| Compound | Space group | Case | Functional | Remark | Result |
|---|---|---|---|---|---|
| FeCl2(10-14) surface | - | top Fe atom (originally bonded to 5 Cl) carrying 2 hfac (the surface has 2 Cl fewer), surface unit cell of 1.50 nm² | r2SCAN+rVV10 | - | atomic charge of Fe from Bader analysis 1.49 e; Σq_Bader over the ligands -1.63 e; outward displacement of the Fe atom 0.39 angstrom; shortest bond distance from the Fe atom to the surface 2.37 angstrom; remaining back-bond count of the Fe atom to the surface 3 |
| hydroxylated wurtzite ZnO(0001), with 5.6 bridging OH per nm² | - | C atom (bonded to 3 H and C; one of 2 alike) of intact adsorbed ZnEt2, coverage 0.92 per nm² | r2SCAN ΔSCF on r2SCAN+rVV10 geometries | its lab check passed, but had no case like this; the slab has an unscreened polarization field; the slab's own field lowers the top's lines by roughly 0.2 eV against the substrate's; at best metastable, as a reacted form is lower; a bond of the surface opens | C 1s core ionization energy (relative to the vacuum level of the surface with no adsorbate, calibrated using one experimental peak) 288.23 eV |
| Nb_Si in δ-Ni2Si(100) (Ni termination, depth 3.5 Å) | - | crystal axes b, a, c in order of increasing length | rev-vdW-DF2 | metastable, as a structure with a displaced host atom lies lower | height h of Nb above the top atoms of the bare surface -3.68 angstrom; Nb off-centering distance 0.17 angstrom; closest niobium–nickel contact distance 2.44 angstrom; q_Bader(Nb) 1.13 e; max. host atom displacement 0.30 angstrom |
| gas-phase dissociative ionization e⁻ + MnCp(CO)(NH3) → MnCp(CO) + NH3⁺ + 2 e⁻ | - | - | PBE0-D3(BJ)//ωB97X-D3(BJ) | not checked against measurements; a ground state's spin is unsure | thermodynamic threshold (T = 0 K) 10.45 eV |
| nitrided SiO2 on the polar faces of 4H-SiC | - | C atom (bonded to 1 O at 1.47 Å and 3 Si at 1.93 to 1.98 Å; 2.5 Å from the defect's centre; 0.6 Å into the 4H-SiC from the interface at the C face (000-1) of 4H-SiC) at interstitial H (charge +1; 2.3 Å into the 4H-SiC from the interface at the C face (000-1) of 4H-SiC) in a stack | r2SCAN ΔSCF on HSE06 geometries | atoms' shifts narrowly missed their lab check; one small model of the interface; not converged with the cell's size | C 1s core-level shift relative to the same atom in the defect-free structure 0.62 eV |
| a free-standing (001) film of 6 cation layers cut from polar orthorhombic (Pca21) Hf0.5Zr0.5O2 | - | polar axis c, Hf and Zr in alternate planes, 1×2 cell, with 2 × (OH⁻ added on the positive face and H⁺ added on the negative face), doped with 1 La for Hf and 1 F for O per 53 Å² cell, dopants in the middle layers | r2SCAN+rVV10 | not checked against measurements; includes a lasting rearrangement of the host; includes a rearrangement of a face; sensitive to the arrangement of H; its sign can depend on which middle layer the dopants took | dopant-induced shift in the vacuum-level step ΔE_vac (P+ surface minus P− surface) 0.35 eV |
| bare m-HfO2(-111) surface | - | C atom (bonded to H, C and 2 Co) of intact adsorbed dicobalt hexacarbonyl tert-butylacetylene, coverage 0.76 × 10¹⁴ cm⁻² | r2SCAN on r2SCAN+rVV10 geometries | at best metastable, as a reacted form is lower | net Bader charge of the carbon atom in the ground state -0.26 e; Bader atomic charge q(C) in the core-hole final state, hole charge counted -1.23 e; adsorbate's uptake of Bader electrons in response to core ionisation (overstates the charge transfer) 0.15 |
| amorphous SiO2 surface with an OH density of 4.1 nm⁻² | - | etch step (*O)3SiF + HF(g) + HF(g) → (*O)2SiF2 + *OH + HF(g) (HF breaking the Si-O back bond, with a second HF as the proton's relay), site with one Si atom initially bonded to one F (1.59 Å) and three O (1.60, 1.62, 1.63 Å), 1.45 nm² surface cell | transition-state theory on ωB97M-V//r2SCAN+rVV10 with a CCSD(T) cluster correction | r2SCAN+rVV10 missed its lab check on barriers; a higher saddle may lie on the way; one patch of a glass that a learned potential made; one site of one small amorphous model; the reference surface relaxed to a lower form; the surface is metastable, as it has a lower form | log10 of the rate constant (s⁻¹) from the adsorbed state at 25 °C -8.2; log10 of the rate constant (s⁻¹) from the adsorbed state at 250 °C 0.4; log10 of the rate constant (s⁻¹) from the adsorbed state at 600 °C 4.9 |
| diamond cubic Si | Fd-3m | Ga on Si's site next to interstitial Cr, charge 0, spin 5/2, about C3v symmetry, nucleus: Si with 4 Si at 2.32 to 2.35 Å, 4.82 Å from the atom with the most spin, mean of 3 alike | PBEsol on HSE06 geometries | - | spin density integrated over the atom's Voronoi cell 0.029 electrons |
| GaAs | F-43m, No. 216 | Ga-site Cr at the Ga core of the 90° Lomer dislocation, Burgers vector 1/2⟨110⟩, line along ⟨110⟩, glide plane (001), core structure: 5/7 ring, one defect per 16.0 Å of line | r²SCAN | not checked against measurements; the crystal between the cell's cores is strongly sheared | charge transition level ε(+1/0) in the bulk, relative to the VBM 0.17 eV; charge transition level ε(0/-1) in the bulk, relative to the VBM 0.65 eV |
| initially bare Mo(100), after adsorbing 10.1 Br per nm² | - | removal of one surface atom as Mo(g), 0.79 nm² cell | RPBE//r2SCAN+rVV10 | not checked against measurements; an upper bound; r2SCAN+rVV10's magnetism here may be an artefact | removal energy of the most easily removed site found, with surface species providing any ligands 5.63 eV |
| pristine (0001) facet of hexagonal-phase La2O3 | - | N atom (bonded to 2 C and Hf) of intact adsorbed Hf(NMe2)4, coverage 0.83 × 10¹⁴ cm⁻² | r2SCAN on r2SCAN+rVV10 geometries | - | net Bader charge of the nitrogen atom in the ground state -1.27 e |
| amorphous gallium zinc oxide with an atomic Ga:Zn ratio of 1:2 | - | O atom (bonded to 1 Ga and 3 Zn; 3.41 Å from the defect) at an O vacancy (charge +2; the missing O was bonded to 3 Zn; nearest metals Zn at 2.1 Å, Zn at 2.7 Å, Zn at 2.7 Å, Ga at 3.2 Å and Zn at 3.3 Å) | LAK on r2SCAN geometries | such values missed their lab check; a learned potential made the glass; includes a lasting rearrangement of the glass; the sign means little, as η is near 1 | ¹⁷O quadrupole coupling constant (C_Q) 1.37 MHz |
| 4H-SiC | P63mc | Be on Si's site next to interstitial F, 4H polytype, charge -1, on the Si site with 4 C at 1.89 to 1.90 Å, atom: C with 1 F at 1.46 Å and 3 Si at 1.86 to 1.88 Å, 1.5 Å from the defect | HSE06 ΔSCF on r2SCAN geometries | such values missed their lab check | carbon 1s core-electron binding energy minus its value at the same site in the defect-free lattice 1.73 eV; C 1s XPS chemical shift vs. the mean of all carbon sites in the defect-free crystal 1.70 eV |
| amorphous In-Zn oxide (In:Zn = 2:1) | - | O atom (bonded to 1 In and 2 Zn; 3.54 Å from the defect) at interstitial H (charge -1; as a hydroxyl; nearest metals In at 2.2 Å, In at 2.5 Å, Zn at 2.5 Å, In at 2.9 Å and Zn at 3.2 Å) | LAK on r2SCAN geometries | such values missed their lab check; a learned potential made the glass; it may ionize in a larger cell; metals trap two of the electrons, and in HSE06 such forms are almost never as stable as charge +1 | ¹⁷O quadrupole coupling constant (C_Q) 2.24 MHz |
| interstitial F atom beneath the W(110) surface | - | adsorbate density 10.5 F nm⁻² (6/cell), lowest-energy position of the weakest-bound atom for depths from 2.15 to 4.3 Å, remaining adsorbates on the surface | RPBE on rescaled rev-vdW-DF2 geometries | the same calculation in rev-vdW-DF2 missed its lab check on pure metals | ΔE relative to on-surface F 6.28 eV |
| an α-In2Se3-type monolayer of Al2Te3 | - | relaxed from a polar start, fourfold metal below and sixfold above | r2SCAN+rVV10 | not checked against measurements | valence band edge position EV relative to E_vac above the slab (at 0.26 of the path from Γ to M) -5.857 eV; conduction band minimum at M relative to the top vacuum level -4.680 eV |
| [Ru(C2H4NO2)2(H2O)2]⁺(aq) + C2H4NO2⁻(aq) ⇌ [Ru(C2H4NO2)3](aq) + 2 H2O | - | ligand, in any protonation state: glycinate | ωB97M-V/C-PCM//B3LYP-D4 with no outer waters | the same calculation in ωB97M-V/SMD missed its lab check | log10 of the association constant at 25 °C 23.8 |
| argutite (GeO2) | - | antimony-vacancy pair (SbGe–VGe), charge -2, spin 1/2, about C1 symmetry, nucleus: O with 2 Ge at 1.77 to 1.78 Å, 2.94 Å from the atom with the most spin | HSE | - | ¹⁷O A-tensor eigenvalue of smallest magnitude -3.59 MHz; intermediate-magnitude principal value of the ¹⁷O hyperfine tensor -3.68 MHz; ¹⁷O principal hyperfine coupling constant (largest in magnitude) -12.6 MHz; A_iso^core(¹⁷O) 2.20 MHz |
| hydrogen interstitial (H_i) in a-In-Ga-Zn-O with In:Ga:Zn = 2:1:1 | - | 171-atom model no. 1 | HISS + transition-state theory with r2SCAN prefactors | a learned potential made the glass; the activation energy is too high, to judge by measurements | defect diffusivity at 100 °C in charge state +1, as log10(D in cm²/s) -17.2 |
| H-terminated Si(001)-(2×1) under +1.5% biaxial strain | - | neutral S atom on Si's site, surface cell area 2.44 nm² | r2SCAN+rVV10 | - | average S–host bond length, fourth atomic layer, between dimer rows 2.51 angstrom; mean S–host bond length in the fourth atomic layer (under a dimer row) 2.42 angstrom; average bond length between a S atom in the sixth atomic layer and its host neighbors 2.48 angstrom; mean S–host bond length at a layer-9 site 2.48 angstrom; average S–host bond length in the top atomic layer with the site's H removed 2.34 angstrom |
| wurtzite BeO | - | sulfur hopping between interstitial positions, path: the lowest for long-range travel along one line, charge +2 | r²SCAN | not checked against measurements | activation energy for migration 0.71 eV |
| Zn2SnO4 (P4122) doped with 1.5×10^21 cm^-3 Ta on Sn sites (12.5% substitution) | - | periodic dopants in charge state q = 0, undoped lattice parameters from r2SCAN, w/o SOC | TASK on r2SCAN geometries | the same calculation in HSE06 missed its lab check | absorption-edge blueshift of the pristine host in the rigid-band approximation (RBA) at equivalent electron doping 1.284 eV; optical mass for the same number of electrons added to the frozen bands of the undoped host 0.487 m₀; unscreened Drude plasma frequency of the pure host with equivalent rigid-band electron doping 2.09 eV |
| reaction TiO(CH3CH(CH3)O)3* → Ti(CH3CH(CH3)O)3* + O* on N/Ti-terminated TiN(100) | - | - | optB88-vdW//rev-vdW-DF2 | this method puts whole depositions too far uphill | ΔE_rxn (species adsorbed separately) 1.89 eV |